Calculated properties

dissociation of AlFI into AlI and F in the gas phase by ωB97M-V//ωB97X-D3(BJ) (remark: not checked against measurements) → dissociation energy at 0 K 4.53 eV
gaseous BMe(OiPr)⁺, singlet, cation of: isopropoxo(methyl)boron by ωB97X-D3(BJ) → Hirshfeld atomic charge of B 0.49 e, Hirshfeld (stockholder) charge of the coordinated methyl group 0.19 e, OiPr Hirshfeld charge 0.32 e
2H-phase MoSe2 (P63/mmc) with 3.12% Ta-for-Mo substitution (dopant concentration 5.0×10²⁰ cm⁻³), bulk layered structure, periodically repeated neutral impurities, r2SCAN+rVV10 lattice of the pure host, spin-orbit coupling not included by LAK on r2SCAN+rVV10 geometries (remark: not checked against measurements) → energy of the conduction valley at 0.25 of the way from K to H relative to the band edge (undoped host) 0.172 eV, change on doping in the energy of the conduction valley at 0.25 of the way from K to H relative to the band edge 0.002 eV, depth of the valence valley at K below the valence band edge (undoped host) 0.315 eV, change on doping in the depth of the valence valley at K below the valence band edge -0.055 eV
W [#229], unsupported (111) film with a thickness of 0.73 nm, made, 8-monolayer film, J ∥ [10-1], 300 K by PBEsol on rescaled r2SCAN geometries (remark: not checked against measurements; functionals differ widely on its moments) → ballistic conductance normalised to width 7.15 G₀/nm, ballistic Landauer conductance per cross-sectional area G/A 0.760 ×10¹⁵ S/m², specific ballistic conductance (G/A) divided by its bulk value 0.838, σ/σ_bulk in the constant relaxation time approximation with τ = τ_bulk 0.236
amorphous In-Ga-Zn-O (In:Ga:Zn = 1:4:1), Ga atom (bonded to 4 O; to 5 O without the defect; 2.22 Å from the defect) at an O vacancy (charge +2; the missing O was bonded to 2 In and 1 Ga; nearest metals Ga at 2.2 Å, In at 2.5 Å, In at 2.6 Å, Ga at 3.1 Å and In at 3.4 Å) by HSE06 on r2SCAN geometries (remark: such values missed their lab check; a learned potential made the glass) → ⁷¹Ga QCC (C_Q) -7.9 MHz
gas-phase reaction Mo(NEt2)6 → Mo(NEt2)5 + NEt2 by a collision-limit estimate on ωB97M(2)//PBE0-D3(BJ) (remark: not checked against measurements; a species has a lower, rearranged form) → log10 of the upper limit to the high-pressure-limit rate constant (s⁻¹) at 200 °C 6.1, log10 of the upper limit to the high-pressure-limit rate constant (s⁻¹) at 300 °C 8.9, log10 of the upper limit to the high-pressure-limit rate constant (s⁻¹) at 400 °C 10.9
ferroelectric orthorhombic (Pca2_1) Hf0.5Zr0.5O2(001) sandwiched between RuAl(110) electrodes under short-circuit conditions, thickness = 8 cation planes, ordered alloy configuration, misfit strain applied to the CsCl-type RuAl electrodes, abrupt interfaces and a single domain assumed, polarization w.r.t. nonpolar cubic fluorite by spin-polarized r2SCAN+rVV10 on geometries relaxed without spin (remark: the same calculation in HSE06 missed its lab check) → EC − EF at the interface that the polarisation points away from 1.69 eV, electron injection barrier at the electrode to which the polarization points 1.57 eV, p-type SBH (polarization away from the interface) 2.93 eV, Schottky barrier for holes ΦBp (P toward the contact) 3.05 eV
gas-phase dissociative electron attachment e⁻ + Rh(NMe2)2 → Rh(NMe2) + NMe2⁻ by ωB97M-V//ωB97X-D3(BJ) (remark: not checked against measurements) → 0 K thermochemical threshold energy 2.03 eV
trigonal YOF, F-site P by G₀W₀@r2SCAN + r2SCAN relaxation energies (remark: a charge may not be stable; the host's gap may be too narrow; not converged with the cell's size; not checked against measurements) → (−1/0) level relative to the valence band maximum 4.56 eV, (−2/−1) level relative to the valence band maximum 4.65 eV
NF3 adsorbed on Si(100)-(2×1), with one H on each dimer atom, coverage 0.85 per nm², reacted: split into NF (on Si) and 2 × F (on Si), 2 F-N bonds opened by HSE06-D3//r2SCAN+rVV10 (remark: not checked against measurements; other products may be lower) → reaction energy for chemisorption from the gas, with reaction at the surface (negative = exothermic) -6.84 eV
am-Ga2O3, O atom (neighbours Ga at 1.87 Å (which has 5 O), Ga at 1.89 Å (5 O), Ga at 1.89 Å (4 O); 2.71 Å from the defect) at an O vacancy (charge +2; the missing O was bonded to 3 Ga; nearest metals Ga at 1.9 Å, Ga at 2.1 Å, Ga at 2.3 Å, Ga at 3.0 Å and Ga at 3.1 Å) by HSE06 on r2SCAN geometries (remark: such values missed their lab check; a learned potential made the glass; includes a lasting rearrangement of the glass) → ¹⁷O QCC (C_Q) 5.57 MHz, EFG tensor asymmetry 0.59
monoclinic HfO2(-111) hydroxylated to 2.3 bridged and 2.3 terminal OH groups/nm², Zn atom (bonded to 2 C, and to 2 O of the surface) of intact adsorbed ZnEt2, surface coverage 0.76 nm⁻² by r2SCAN+rVV10 → shortest Zn-C bond distance 1.99 Å, largest bonded Zn–C distance 2.07 Å, length of the shortest bond from zinc to surface oxygen 2.05 Å, length of the longest bond from zinc to surface oxygen 2.14 Å, Δz above the uppermost heavy atom of the adsorbate-free surface 0.5 Å
AlClI3* → AlClI2* + I* on the Al-terminated Al3Ti(110) surface by harmonic transition-state theory on rev-vdW-DF2 (remark: this method missed its lab check on barriers; further bonds break past the saddle) → log₁₀(k_−1/s⁻¹), reverse step, per site with θ = 1 for each reacting adsorbate, T = 300 °C 5.8
the gas-phase reaction Ta(NEtMe)5 → TaH(NEtMe)4 + MeN=CHMe by r2SCAN-D4//PBE0-D3(BJ) (remark: not checked against measurements) → single-step enthalpy barrier at 298 K 153.1 kJ mol⁻¹
a single Ru adatom on Ru(0001) with W in a quarter of its top layer by transition-state theory on PBEsol with r2SCAN+rVV10's prefactor (remark: not checked against measurements; the added element's arrangement is assumed) → k_hop per path along the easiest direction (T = 25 °C) 68 s⁻¹, k_hop per path along the easiest direction (T = 100 °C) 9900 s⁻¹, k_hop per path along the easiest direction (T = 250 °C) 2.9e+06 s⁻¹, k_hop per path along the easiest direction (T = 400 °C) 6.7e+07 s⁻¹
gas-phase ion-pair dissociation e⁻ + TeHI → TeI⁺ + H⁻ + e⁻ by CCSD(T)//ωB97X-D3(BJ) (remark: not checked against measurements) → 0 K thermochemical threshold energy 10.18 eV
the reaction SiI* → I* + Si* on Ni-terminated δ-Ni2Si(100) (axes b < a < c) by r2SCAN+rVV10//rev-vdW-DF2 (remark: not checked against measurements; a bond is so stretched that an adsorbate may be little more than its pieces; the surface itself rearranges) → ΔE of reaction with adsorbates at infinite separation -0.48 eV
vacuum-separated HfO2 (-111) slab containing 6 cation layers and constructed from the monoclinic structure (space group P21/c), bare, doped with 1 Ta for Hf and 1 N for O per 44 Å² cell, dopants in the second cation layer by r2SCAN+rVV10 (remark: not checked against measurements) → solution energy (taking up monoclinic TaON and giving off monoclinic HfO2) 0.306 eV per Ta, doping-induced change in the vacuum level difference (dopant-side surface minus opposite surface) 0.14 eV
metal–insulator–metal stack of o-Hf0.5Zr0.5O2 and two W(001) contacts, enriched in oxygen by 6.0 atoms per nm², O atom (bonded to 1 Hf at 2.09 Å and 2 W at 2.09 to 2.14 Å; 1.4 Å outside the electrode's outer plane that the polarization points away from) in a stack by r2SCAN ΔSCF (remark: atoms' shifts narrowly missed their lab check; one small model of the interface; the stack has a lower, rebuilt form; the shift's zero is unsure by a few tenths of an eV) → O 1s binding energy shift with respect to the average peak position in orthorhombic Hf0.5Zr0.5O2 at 3–5.5 Å from the metal -0.41 eV
Al7BN8 [#8], B-site Na, atomically ordered alloy, growth limit most favourable to defect formation, sodium and boron chemical potentials of -0.03 and -1.72 eV, respectively, measured from the elements by r2SCAN with HSE06 band edges (remark: the host itself is unstable; the chemical potentials are unsure; not converged with the cell's size; not checked against measurements) → charge-state -2 formation energy (EF at the VB maximum) 4.93 eV, defect formation energy at mid-gap -0.16 eV
(2×2) phase of fcc-site O on Ir(111) at 1/4 ML coverage, C atom (in C9H15Pt; bonded to 3 H and Pt; 4.0 Å above the adsorbate-free surface's top heavy atom; one of 2 alike) of the adsorbed product of the step Pt(MeCp)Me3 → C9H15Pt* + H* (Pt(MeCp)Me3 dissociates at a C-H bond of the ring's methyl), surface coverage 0.98 nm⁻² by RPBE ΔSCF on r2SCAN+rVV10 geometries (remark: not checked against measurements; the product may have lower forms; a charge-transfer final state, so the main line may lie higher) → C 1s BE shift (adsorbate-free surface WF added, ref. C bonded to 3 H and Pt in MeCpPtMe3 gas) 0.17 eV
amorphous InGaZnO4 of low density (5.53 g/cm³), O atom (neighbours Ga at 1.82 Å (which has 3 O), In at 2.18 Å (5 O), In at 2.18 Å (6 O); 3.13 Å from the defect) at an O vacancy (charge +1; the missing O was bonded to 3 In and 1 Ga; nearest metals In at 1.7 Å, Ga at 2.0 Å, In at 2.5 Å, In at 2.5 Å and Zn at 3.3 Å) by DFT (r2SCAN) (remark: not checked against measurements; a learned potential made the glass; this form is never the stable one in HSE06) → A_iso(¹⁷O) -35.4 MHz, oxygen-17 principal hyperfine parameter A of smallest magnitude -24.0 MHz, ¹⁷O hyperfine coupling Ayy (intermediate-magnitude principal value) -24.2 MHz, principal value of A(¹⁷O) with the largest magnitude -57.9 MHz
methylated a-SiO2 (SiOCH model) with 2.8 Si-CH3 and 1.4 OH per nm², reaction OH* + Si(OH)(OtBu)3 → C12H27O4Si* + H2O (Si(OH)(OtBu)3 = tris(tert-butoxy)(hydroxy)silane), in-plane cell area 1.45 nm², pressure of the gas 10 Pa by transition-state theory on HSE06-D3(BJ)//r2SCAN+rVV10 (remark: r2SCAN+rVV10 missed its lab check on sticking probabilities; one patch of a glass that a learned potential made; the slab may have a lower form; with estimated vibrations) → log10 of the net rate per site in s⁻¹ at 150 °C, for this reaction in the absence of competing ones -8.5, log10 of the net rate per site in s⁻¹ at 250 °C, for this reaction in the absence of competing ones -7.7, log10 of the net rate per site in s⁻¹ at 350 °C, for this reaction in the absence of competing ones -7.1, log10 of the net rate per site in s⁻¹ at 450 °C, for this reaction in the absence of competing ones -6.7
Si0.75Ge0.25 (001) 2x1, clean, fully strained to Si, in-plane strain −1.0%, reaction SiH3CH3(g) → SiH2CH3* + H* (dissociative adsorption) at the two atoms of one dimer (bare Ge and bare Ge), cell cross-section 2.36 nm² parallel to the surface by transition-state theory on HSE06-D3(BJ)//r2SCAN+rVV10 (remark: r2SCAN+rVV10 missed its lab check on barriers; one random arrangement of the alloy) → log10 r (r in s⁻¹ per free site), from the gas phase at 1 Torr and 400 °C 1.3, log10 r (r in s⁻¹ per free site), from the gas phase at 1 Torr and 600 °C 1.6, log10 r (r in s⁻¹ per free site), from the gas phase at 1 Torr and 800 °C 1.7, log10 r (r in s⁻¹ per free site), from the gas phase at 1 Torr and 1000 °C 1.9, log10 of the rate constant in s⁻¹ from the adsorbed state at 400 °C 7.3, log10 of the rate constant in s⁻¹ from the adsorbed state at 600 °C 8.5
amorphous In-Ga-Zn oxide (In:Ga:Zn = 2:1:2), Ga atom (neighbours O at 1.84, 1.85 and 1.89 Å; nearest metal Zn at 3.12 Å; 1.8 Å from the defect) with the most spin in its sphere at an O vacancy (charge +1; the missing O was bonded to 2 In, 1 Ga and 1 Zn; nearest metals Ga at 1.8 Å, Zn at 1.9 Å, In at 2.7 Å, In at 2.8 Å and Zn at 3.3 Å) by DFT (r2SCAN) (remark: a learned potential made the glass; this form is never the stable one in HSE06) → s-like net spin within the atom's PAW radius 0.048 electrons, α minus β p-electron population in the atom's PAW sphere 0.064 electrons, nd↑ − nd↓ in the atom's PAW sphere 0.012 electrons
hexagonal GaN, Ga-site B paired with a Ga vacancy, N↑ − N↓ equivalent to 3 μB at q = 0 and 2 μB at q = -1, higher-lying local minimum at q = -1 by HISS (remark: the spin is unsure; such values missed their lab check) → vertical transition energy for radiative electron capture, initial charge state 0 1.46 eV, E_opt (vertical), electron photoionization to the conduction band from charge -1 2.87 eV, vertical emission energy for radiative hole capture at charge state -1 1.19 eV, Franck-Condon photoionization energy for hole release from charge 0 2.60 eV
zinc-blende BP [F-43m], As on B's site, charge +1, 1 unpaired electron, no free-carrier scattering by HSE06 (partly with r2SCAN force constants) + T-matrix and Boltzmann transport (remark: the same calculation in r2SCAN missed its lab check on dopants that give free carriers; leaves out scattering by the defect's spin or reorientation; from a small supercell, whose images affect the defect strongly) → concentration of defects at which the phonon thermal conductivity at 300 K falls by 10% 1.2e+18 cm^-3, concentration of defects at which the phonon thermal conductivity at 300 K falls by 50% 2.8e+19 cm^-3
aqueous-phase Si–F bond breaking induced by the OH⁻ ion in Si(SiH3)3–F (model cluster for halogen-etched silicon), microsolvated by 2 extra waters, 1 mol/L etchant, associative route by ωB97M-V/SMD//B3LYP-D4 (remark: this method missed its lab check; rough, as its top isn't a saddle) → gas-phase electronic term ΔE‡_gas of the Gibbs energy of activation at 25 °C -22.2 kJ mol⁻¹, continuum solvation contribution to ΔG‡ at 25 °C 2.3 kJ mol⁻¹, zero-point energy contribution to the Gibbs free energy of activation at 25 °C 6.9 kJ mol⁻¹, thermal enthalpy correction to ΔG‡ (excluding ZPE) at 25 °C 2.8 kJ mol⁻¹, −TΔS contribution to ΔG‡ at 25 °C 43.5 kJ mol⁻¹
initially unpassivated copper (100) surface with bromine adsorbed to an areal density of 1.0 atoms/nm², simulation cell with a 1.01 nm² cross-section parallel to the surface by r2SCAN+rVV10 → number of back bonds broken in the simulation cell 0.0
third saddle point on the path by which water, aided by H3PO4, cleaves the Si–N bond of the silicon nitride model compound Si(NH2)3-N(SiH3)2 in aqueous solution, 3 further explicit waters, etchant at 1 mol/L, associative path; at this point: H transfer by ωB97M-V/SMD//B3LYP-D4 → Wiberg bond index of the Si–N bond to the leaving group 0.71, IAO partial charge of the central Si 1.74 e, IAO-derived partial atomic charge on the N being displaced -1.33 e
Mo [#229], C on an interstitial site at the 90° (edge) 1/2⟨111⟩ dislocation, 1/2⟨111⟩(110) slip system, dislocation line along ⟨112⟩, one defect every 7.7 Å along the dislocation by DFT (PBEsol) → dNN(C) at the dislocation core 2.05 Å, Löwdin Q(C), core site -0.72 e, lowest-energy site to core center distance 1.5 Å, ΔV/V (Voronoi) of its most favorable site in the clean core 5.1 %
Mo(CO)2 on Si-terminated Mo3Si(110) by rev-vdW-DF2 → q_ads (Bader) 0.00 e, adsorbate-induced work function change, one adsorbate per 1.35 nm² 0.38 eV, highest-frequency harmonic mode of the adsorbate 1947 cm^-1